{"compound": "Sn2Te3S", "space_group": "Cm", "system": "+1.5% biaxial strain in the (010) plane", "method": "r²SCAN+D3(BJ)", "DOS within ~0.4 eV of EF [states/eV per atom]": 0.316, "ΔE vs. the undeformed cell [meV/atom]": 1.999, "mean in-plane stress (negative in compression) [GPa]": 0.722}
{"compound": "HoOs2Sn2", "space_group": "I4/mmm", "method": "PBE+U", "net magnetic moment μ [Bohr magnetons per atom]": 0.83}